First-principles data

Within PBEsol+D3(BJ), a neutral missing hydrogen atom (next to 1 S) in Cs2H2SSe in #1 (36-atom cell, from the pure elements) (remark: doubtful: it includes the strain energy of another functional's geometry) is found to have an energy of formation of 1.45 eV.

A neutral selenium antisite on the tin site (site 2 of 2) in CdSn3Se4 in #166 (32-atom cell, from the pure elements) was studied in DFT (PBEsol), where its energy of formation equals 1.72 eV.